Calculated properties

According to r²SCAN+rVV10, 37.9In₂O₃-33.1ZnO-29ZrO₂ glass (mol%) (remark: a learned potential made the glass) has a density d of 6.23 g/cc.

According to r2SCAN, glassy Co₄₅Fe₃₅Al₁₀B₁₀ (remark: a learned potential made the glass) has a density d of 7.50 g/cc.

According to r²SCAN+rVV10, Si₀.₇₄Ba₀.₁₇Al₀.₀₉O₀.₈₁₉N₀.₆₄₄ glass (remark: a learned potential made the glass) has a volumetric mass density of 3.311 g/cc, an E of 101.530 GPa, a mean cation coordination number of 4.569, an average bond length of 2.027 Å and an energy of formation from the elements of -2.181 eV atom⁻¹.

According to r²SCAN+rVV10, Sn₁₄Se₈₆ glass (remark: a learned potential made the glass) has a volumetric mass density of 4.520 g/cc, an E of 13.185 GPa, a mean coordination of 2.313, an average bond length of 2.469 Å and an energy of formation from the elements of -0.056 eV atom⁻¹.

At the r²SCAN+rVV10 level, amorphous Sb31Ge29Te27Se13 (remark: a learned potential made the glass) shows a volumetric mass density of 5.601 g/cc, an E of 28.386 GPa, a mean coordination of 2.987, an average bond length of 2.709 Å and an energy of formation from the elements of 0.027 eV atom⁻¹.

According to a learned potential, amorphous Si78Sc22 oxide has a volumetric mass density of 2.464 g/cc, a total atomic number density of 69.142 atoms/nm³ and a mean cation coordination number of 4.284.

According to a learned potential, 78SiO₂-22SrO glass (mol%) has a volumetric mass density of 2.732 g/cc, a total atomic number density of 65.643 atoms/nm³ and a mean cation coordination number of 4.569.

According to r²SCAN+rVV10, Ge₂₈Sb₁₆Te₂₉Se₂₇ glass (remark: a learned potential made the glass) has a volumetric mass density of 5.245 g/cc, an E of 22.386 GPa, a mean coordination of 2.797, an average bond length of 2.644 Å and an energy of formation from the elements of -0.057 eV atom⁻¹.

At the r²SCAN+rVV10 level, Al₀.₇₅Mg₀.₂₅ON₀.₂₅ glass (remark: a learned potential made the glass) shows a volumetric mass density of 3.023 g/cc, an E of 159.287 GPa, a mean cation coordination number of 4.394, an average bond length of 1.877 Å and an energy of formation from the elements of -2.739 eV atom⁻¹.

At the r2SCAN level, amorphous W56Cu39P5 (remark: a learned potential made the glass; some cells are partly ordered) shows a density d of 14.9 g/cc.

According to r²SCAN+rVV10, Si₃₈Ge₃₁Se₃₁ glass (remark: a learned potential made the glass) has a density d of 3.97 g/cc.

At the r²SCAN+rVV10 level, amorphous Ge27Sb25Ga17Te31 (remark: a learned potential made the glass) shows a volumetric mass density of 5.617 g/cc, an E of 37.612 GPa, a mean coordination of 3.330, an average bond length of 2.680 Å and an energy of formation from the elements of -0.001 eV atom⁻¹.

According to a learned potential, amorphous Si93Sr7 oxide has a volumetric mass density of 2.353 g/cc, a total atomic number density of 65.760 atoms/nm³ and a mean cation coordination number of 4.170.

According to r²SCAN+rVV10, amorphous La68Sc32 oxide (remark: a learned potential made the glass) has a volumetric mass density of 5.675 g/cc, an E of 91.773 GPa, a mean cation coordination number of 6.292, an average bond length of 2.367 Å and an energy of formation from the elements of -3.712 eV atom⁻¹.

At the r²SCAN+rVV10 level, 76.5SiO₂-18.5P₂O₅-4.9Y₂O₃ glass (mol%) (remark: a learned potential made the glass) shows a density d of 2.52 g/cc.

According to r²SCAN+rVV10, Ge₁₅As₁₀Te₄₆Se₂₉ glass (remark: a learned potential made the glass) has a density d of 4.99 g/cc.